Formula & Symmetry & System & Functional & Remark & Result \\
\hline
amorphous SiO$_{2}$ with 4.1 OH/nm² & - & band of the bend of OH bonded to Si (mixed with the Si-O stretch of OH bonded to Si; motion of the slab's own bonds; the 3rd highest in wavenumber of 3 such; 2 modes per cell) at the reacting site before the step O-H* + SiMe3(NC4H8) → O-SiMe2(NC4H8)* + CH4, supercell cross-section 1.5 nm² & DFT (PBEsol) & such values missed their lab check in r2SCAN+rVV10; one small patch, and a learned potential made the glass & intensity-weighted ⟨ν̃_harm⟩ 843 cm-1 \\
IrSi & Pnma & interstitial Mo & r2SCAN meta-GGA & not checked against measurements & solution energy of Mo relative to bulk Mo 3.18 eV \\
c-BN & - & substitutional F impurity at the N site (F$_{N}$), q = +2 & PBEsol (partly with r²SCAN force constants) + T-matrix & not checked against measurements; the defect's scattering is probably a little low; a charged defect's resonance can depend on the cell's size & lowest resonant phonon-scattering frequency, sharp or broad, from the scattering phase shifts 6.8 THz \\
2H-MoSe$_{2}$ & - & substitutional Ba impurity at the Mo site (Ba$_{Mo}$), chemical potentials referenced to the elemental phases & rev-vdW-DF2 with HSE06 band edges & not checked against measurements & formation energy ΔE$_{f}$ with the Fermi level at the center of the bandgap 4.45 eV; equilibrium charge state for a mid-gap Fermi level -1 e \\
glassy Ga$_{2}$O$_{3}$ & - & O atom (bonded to 3 Ga; 3.08 Å from the defect) (the lower in coupling of 2 such) at an O vacancy holding one H (charge +1; as H on metal; the missing O was bonded to 3 Ga; nearest metals Ga at 1.6 Å, Ga at 2.8 Å, Ga at 3.0 Å, Ga at 3.1 Å and Ga at 3.3 Å) & r2SCAN meta-GGA & such values missed their lab check; a learned potential made the glass & ¹⁷O quadrupole coupling constant (C_Q) 5.33 MHz; electric-field-gradient (EFG) asymmetry η 0.54 \\
Si vacancy near the interface of nitrided SiO$_{2}$ on the polar faces of 4H-SiC & - & 5.8 Å into the 4H-SiC from interface 1, the Si face, (0001), of 4H-SiC against nitrided SiO2, at a site bonded to 4 C & HSE06 hybrid DFT & one site in one model & total spin moment in charge state -2 0.00 μ_B; shortest C–C internuclear distance across the vacancy with defect charge q = -2 3.24 angstrom \\
the gas-phase dissociative electron attachment e⁻ + Al(EtCp)Me2 → AlMe2 + EtCp⁻ & - & - & CCSD(T)//ωB97X-D3(BJ) & not checked against measurements & E$_{th}$ (thermochemical, 0 K) 1.68 eV \\
reactant complex of the gas-phase ligand exchange Co(Me-amd)2 + Zn(C2H5)2 → Co(Me-amd)(C2H5) + Zn(Me-amd)(C2H5) & - & quartet; Me-amd: N,N'-dimethylacetamidinate & PW6B95-D3(BJ)//ωB97X-D3(BJ) & not checked against measurements & enthalpy at 298 K with respect to the infinitely separated reactants -56.5 kJ mol⁻¹ \\
pristine Cu(100) & - & ordered monolayer of the thiol C11H25NS (R-SH → RS* + ½ H2, R = 11-aminoundecyl) & r²SCAN+rVV10 on rev-vdW-DF2 geometries & not checked against measurements; without the metal adatoms that real thiolates bind; a small difference, which magnifies errors & reaction energy ΔE$_{r}$ per molecule inserted into the monolayer (from 3.94 to 4.51 molecules/nm², negative if downhill) -2.4 eV; reaction energy ΔE$_{r}$ per molecule inserted into the monolayer (from 4.51 to 5.26 molecules/nm², negative if downhill) -2.8 eV \\
a free-standing (112) film of 8 cation layers cut from tetragonal (P42/nmc) HfO2 & - & indexed on a 3.6 × 3.6 × 5.2 Å cell, with 1 × (O added as a peroxide) on each face per 36 Å² cell & r²SCAN+rVV10 & not checked against measurements; the k-mesh can miss a band edge & ionization energy averaged over both surfaces 6.86 eV; electron affinity referenced to the mean vacuum level of the two surfaces 2.74 eV; calculated VBM–CBM gap (counting any surface states) 4.1 eV \\
gas-phase ligand exchange MoCp2Cl2 + SiH3N(CH3)2 → Mo(N(CH3)2)Cp2Cl + SiH3Cl & - & - & ωB97X-D3(BJ) & - & distance between the newly bonded Mo and N atoms in the first product 2.05 angstrom; Mayer bond order of the first product's new molybdenum–nitrogen bond 0.87; net atomic charge of Mo in the first product by Hirshfeld partitioning 0.55 e; Si-Cl distance (new bond, second product) 2.05 angstrom; Mayer bond order between the newly bonded Si and Cl atoms in the second product 1.13; Hirshfeld (stockholder) charge on the second product's Si atom 0.34 e \\
wurtzite GaN & P63mc & S on N's site next to a vacancy of Ga, charge +1, spin 3/2, about C3v symmetry, nucleus: N with 3 Ga at 1.93 to 1.94 Å, with the most spin, mean of 3 alike & DD-PBE0 on HSE06 geometries & the ground state is unsure & ¹⁴N Fermi contact hyperfine constant 11.2 MHz; dipolar hyperfine coupling T of ¹⁴N (A∥ = A$_{iso}$ + 2T) 12.7 MHz; e²Qq/h (¹⁴N) 4.10 MHz; Voronoi spin population of the atom 0.834 electrons \\
SiH$_{3}$SiH$_{2}$ on CH$_{2}$CHCH$_{2}$-precovered (2.9 nm⁻²) Ni-terminated δ-Ni$_{2}$Si(100), b<a<c & - & cell cross-section 1.05 nm^2 & r²SCAN+rVV10//rev-vdW-DF2 & the same calculation in rev-vdW-DF2 missed its lab check on clean surfaces; the layer rearranges into a higher form than its reference, and a lower one may exist; an adsorbate has partly split; a bond is so stretched that an adsorbate may be little more than its pieces & ΔE$_{ads}$ relative to the clean surface (positive = weaker adsorption) 1.16 eV \\
amorphous Ga-Zn-O with Ga:Zn = 1:2 & - & O atom (bonded to 1 Ga and 3 Zn; 3.94 Å from the defect) at an O vacancy (charge 0; the missing O was bonded to 1 Ga and 3 Zn; nearest metals Zn at 1.7 Å, Zn at 1.8 Å, Zn at 1.9 Å, Ga at 3.0 Å and Zn at 3.2 Å) & r2SCAN meta-GGA & such values missed their lab check; a learned potential made the glass; includes a lasting rearrangement of the glass & ¹⁷O quadrupole coupling constant (C_Q) -2.78 MHz; electric-field-gradient (EFG) asymmetry η 0.66 \\
hydroxylated (001) face of monoclinic-phase ZrO$_{2}$ with bridge-bonded OH at an areal density of 7.5 nm⁻² & - & loss peak (mostly the bend of OH bonded to two Zr) in the infrared difference spectrum (after less before, reacting groups only, field normal to the surface, 20 cm-1 line width) of the step O-H* + HfCl4 → O-HfCl3* + HCl, supercell cross-section 1.1 nm² & r²SCAN+rVV10 & such values missed their lab check in r2SCAN+rVV10; the product may have lower forms & harmonic wavenumber 1034 cm-1 \\
amorphous In-Ga-O with In:Ga = 1:5 & - & In atom (bonded to 5 O at 2.04 to 2.28 Å), sample 3, generated by quenching, no defect introduced & LAK on r²SCAN geometries & such values missed their lab check, which had only other elements; a learned potential made the glass; the sign means little, as η is near 1 & ¹¹⁵In quadrupole coupling C_Q (eQV_zz/h) -268 MHz \\
P-4m2 phase of InAlP$_{2}$ with silicon substituted for 6.25% of its indium atoms (6.8×10²⁰ dopants per cm³) & - & chemically ordered alloy, periodic neutral impurities, r2SCAN lattice of the undoped host, spin-orbit coupling neglected & r2SCAN meta-GGA & the same calculation in HSE06 missed its lab check; the sampled k-points may miss some valleys & m*$_{e}$,opt of the undoped host at matched carrier density with jellium compensation 0.427 m0; intraband plasma frequency of the pure host at equal electron doping with a homogeneous neutralizing background 1.48 eV \\
an adatom of N on free-standing monolayer GaSe & - & - & HSE06 hybrid DFT & the same atoms are lower as another defect; not checked against measurements & neutral-state formation energy with gaseous N$_{2}$ as the reference phase 3.81 eV \\
aqueous equilibrium [MoO(OH)3(H2O)] + HSO4⁻ + H⁺ ⇌ [MoO(SO4)(OH)(H2O)3] & - & ligand, in any protonation state: sulfate & LC-ωPBE-D3(BJ)/SMD//B3LYP-D4 with no outer waters and a literature proton hydration energy & not checked against measurements, and ωB97M-V/SMD's mean absolute error on binding constants is 9.3 log units & log_10 K (25 °C) 2.0 \\
the gas-phase dissociative ionization e⁻ + Cr(CO)4(PF3) → Cr(CO)3(PF3)⁺ + CO + 2 e⁻ & - & - & PBE0-D3(BJ)//ωB97X-D3(BJ) & not checked against measurements; a ground state's spin is unsure & E$_{th}$ (thermochemical, 0 K) 8.67 eV \\
3C-SiC (F-43m) with Cd on 6.25% of the Si sites (3.0×10²¹ cm⁻³) & - & periodic array of neutral dopants, at the undoped r2SCAN lattice, no spin-orbit coupling & r2SCAN meta-GGA & not checked against measurements; its carriers are neither clearly free nor bound; the valence band edge is ill-defined & calculated second-lowest minority-spin impurity band in the forbidden gap, mean energy relative to the valence band edge 0.66 eV; calculated minimum of the second-lowest minority-spin dopant-induced band in the gap relative to the valence band maximum 0.49 eV; calculated upper edge of the second-lowest minority-channel impurity band within the gap, above the valence-band edge 0.85 eV; filled fraction of the second-lowest in-gap impurity band (minority spin) 5 %; localisation on Cd of the second-lowest minority-spin in-gap impurity band 18 %; projected weight on the cadmium dopant's neighbours of the second-lowest minority-spin impurity band in the band gap 40 % \\
amorphous multicomponent oxide with In, Ga and Zn cations in a mole ratio of 1:1:2 & - & metal with a share of the trapped electrons at an O vacancy holding one H (charge -1; with two electrons trapped on metals) & LAK on r²SCAN geometries & such values missed their lab check, which had only other elements; a learned potential made the glass; some sites may ionize in a larger cell; some sites include a lasting rearrangement of the glass; most sites are probably less stable than at charge +1 & ¹¹⁵In NMR quadrupolar coupling magnitude abs(C_Q), averaged over 23 In sites 304 MHz; smallest absolute ¹¹⁵In quadrupole coupling constant C_Q among 23 sites where the atom is In 142 MHz; largest ¹¹⁵In NMR quadrupolar coupling magnitude C_Q among 23 sites where the atom in question is indium 472 MHz; standard deviation (1σ) of the magnitude of the ¹¹⁵In quadrupolar coupling constant C_Q over 23 In sites 98 MHz; 7-site mean of the magnitude of C_Q = eQV_zz/h for In-115 bound to 3 O 372 MHz; 12-site mean of the magnitude of C_Q = eQV_zz/h for In-115 bound to 4 O 303 MHz \\
five-coordinate site of α-AlF$_{3}$(01$\bar{1}$2) & - & reaction Al* + 3 F* + NMe3(g) → Al vacancy + AlF3(NMe3)(g) at a top Al atom (originally bonded to 5 F), 1.92 nm^2 surface supercell & RPBE//r²SCAN+rVV10 & not checked against measurements & energy of the overall reaction per atom removed 1.73 eV \\
the reaction Si3H8* → SiH3SiH2* + SiH3* on Ru/Si-terminated CsCl-type RuSi(110) precovered with 6.2 CO per nm² & - & 0.97 nm² cell & harmonic transition-state theory on RPBE//rev-vdW-DF2 & it may split as it lands; the barrier may be too high, as the path starts above the reactants' lowest state; the saddle has no imaginary mode on a rigid slab; the surface itself rearranges; the reactant is unbound in this method, so this means little & log10 of the forward rate constant in s⁻¹ at 200 °C -2.7; log10 of the forward rate constant in s⁻¹ at 300 °C -0.2; log10 of the forward rate constant in s⁻¹ at 400 °C 1.7 \\
amorphous In-Zn-O with In:Zn = 2:1 & - & In atom (with a share of the trapped electrons; neighbours O at 2.08, 2.09, 2.13 and 2.33 Å; nearest metal In at 2.89 Å; 1.95 Å from the defect) at an O vacancy with one H 3.3 Å away (charge -1; as H on metal; the missing O was bonded to 3 In and 1 Zn; the metals nearest to the vacant site are In at 1.8 Å, In at 1.9 Å, In at 2.0 Å, In at 3.4 Å and In at 3.5 Å) & r²SCAN ΔSCF & not checked against measurements; a learned potential made the glass; metals trap two of the electrons, and in HSE06 such forms are almost never as stable as charge +1; without the cell's charged background, about 0.2 eV higher per unit of positive charge & ΔBE(In 3d) relative to the In mean in the defect-free film -0.35 eV \\
amorphous multicomponent oxide with In, Ga and Zn cations in a mole ratio of 1:3:2 & - & O atom (bonded to 3 Ga; 2.55 Å from the defect) at an O vacancy with one H 2.6 Å away (charge -1; as H on metal; the missing O was bonded to 1 Ga and 3 Zn; the metals nearest to the vacant site are Ga at 1.5 Å, Zn at 1.7 Å, Zn at 1.8 Å, Zn at 3.0 Å and Ga at 3.3 Å) & HSE06 on r²SCAN geometries & such values missed their lab check; a learned potential made the glass; metals trap two of the electrons, and in HSE06 such forms are almost never as stable as charge +1 & ¹⁷O quadrupole coupling constant (C_Q) 4.25 MHz \\
aqueous equilibrium [Cu(C3H4N2)2]⁺ + C3H4N2 ⇌ [Cu(C3H4N2)3]⁺ & - & ligand, in any protonation state: imidazole & ωB97M-V/SMD//B3LYP-D4 with no outer waters & this method missed its lab check; the method's mean absolute error on like measurements is 9.3 log units & log K for binding at 25 °C -1.6; standard-state reaction Gibbs free energy (25 °C) 9.4 kJ mol⁻¹ \\
gaseous Ru(C4H6) & - & name: (butadiene)ruthenium & binary-encounter-Bethe (BEB) theory on G0W0 levels//ωB97X-D3(BJ) & not checked against measurements & total electron-impact ionization cross section Q$_{ion}$(8 eV) 0.622 Å²; total electron-impact ionization cross section Q$_{ion}$(10 eV) 2.06 Å²; total electron-impact ionization cross section Q$_{ion}$(12 eV) 3.76 Å²; total electron-impact ionization cross section Q$_{ion}$(15 eV) 6.45 Å²; total electron-impact ionization cross section Q$_{ion}$(20 eV) 10.6 Å²; total electron-impact ionization cross section Q$_{ion}$(30 eV) 15.9 Å² \\
thermal ALD of PtSi on Si-terminated PtSi(011) (axes b < a < c) from Pt(CH2CHCH2)2, then SiH4, then H2 & - & doses: 10 Pa for 2 s then 100 Pa for 10 s then 100 Pa for 10 s, with 5 s purges & a mean-field microkinetic model on optB88-vdW//rev-vdW-DF2 (worse than guessing on published processes) & this model missed its lab check; growth from the precursor alone may be false; the model has no sink for the precursor's carbon, so any that stays limits growth; saturation is unsure, as dense layers rebuild the surface; self-limited growth, off the film's composition & net areal density of Pt atoms added per cycle at 100 °C 0.46 atoms/nm²; net areal density of Si atoms added per cycle at 100 °C 0.29 atoms/nm² \\
a 6-atom Nb cluster on Ru(0001), with a full layer of H in fcc hollows & - & unreacted with the surface & r²SCAN+rVV10 & this method missed its lab check; a larger cell may hold a lower, longer shape; rests on an intact structure that is metastable against reacting with the surface & relative energy of the upright or heaped isomer with respect to the flat-lying isomer 0.62 eV \\
N1 Nb1 & Fm$\bar{3}$m, cubic & [111] tensile test under a steady hydrostatic tensile preload of 2 GPa, otherwise free to deform, stress and strain zeroed after preloading & r2SCAN meta-GGA & in r2SCAN the structure is unstable, or nearly so, even before it's strained & enthalpy per atom at 15% tensile strain relative to zero strain 124.5 meV per atom; enthalpy per atom at 17.5% tensile strain relative to zero strain 167.4 meV per atom; enthalpy per atom at 20% tensile strain relative to zero strain 220.8 meV per atom; enthalpy per atom at 22.5% tensile strain relative to zero strain 285.4 meV per atom; enthalpy per atom at 25% tensile strain relative to zero strain 361.4 meV per atom; enthalpy per atom at 27.5% tensile strain relative to zero strain 448.3 meV per atom \\
bimolecular gas-phase O-transfer step from RuCl₂(CO)₂ + N₂O to RuOCl₂(CO)₂ + N₂ & - & - & transition-state theory with Eckart tunneling on PBE0-D3(BJ)//ωB97X-D3(BJ) & the same calculation in ωB97M-V missed its lab check on rates; a far lower saddle may exist & log10 rate constant (cm3 molecule-1 s-1, 100 °C, high-P limit) -28.6; log10 rate constant (cm3 molecule-1 s-1, 200 °C, high-P limit) -25.3; log10 rate constant (cm3 molecule-1 s-1, 300 °C, high-P limit) -23.1; log10 rate constant (cm3 molecule-1 s-1, 400 °C, high-P limit) -21.6 \\